DFT results

otherwise H-covered Si(001)-2×1, band of the Si-H stretch of SiH bonded to Cl and two Si (one mode per cell) at the reacting site before the step Cl* + H* → HCl(g) (with one atom from each of two neighbouring top atoms that aren't dimerised (SiH-Cl and SiH-H); each site atom also has an outer H), 2.4 nm² cell; GGA-PBEsol; mean bond length ⟨r⟩ of the stretching bonds: 1.511 Å
low-density a-InGaZnO$_{4}$ model with ρ = 5.53 g·cm⁻³, O atom (neighbours Ga at 1.89 Å (which has 4 O), Ga at 1.90 Å (4 O), Ga at 1.97 Å (4 O); 3.83 Å from the defect) at an O vacancy (charge +2; the missing O was bonded to 2 In and 1 Ga; nearest metals In at 2.5 Å, Ga at 3.0 Å, In at 3.0 Å, Zn at 3.1 Å and In at 3.3 Å); r²SCAN (remark: not checked against measurements; a learned potential made the glass; without the cell's charged background, about 0.2 eV higher per unit of positive charge; with the core hole its sign may differ); O 1s BE shift (initial state only) vs. mean O BE of the defect-free film: 0.36 eV; defect-induced initial-state shift in the O 1s binding energy of the same atom: 0.74 eV
hafnium(IV) oxide (space group Pca2$_{1}$, orthorhombic), oxygen vacancy, charge -1, spin 1/2, on the O site with 4 Hf at a mean 2.18 Å, about C1 symmetry, nucleus: Hf with 6 O at 2.04 to 2.23 Å, 3.38 Å from the atom with the most spin; r2SCAN on HSE06 geometries (remark: the electron may be partly the host's own); Voronoi spin population of the atom: 0.131 electrons
gaseous Me2SO2, name: dimethyl sulfone; ωB97X-D3(BJ); zero-point energy: 2.348 eV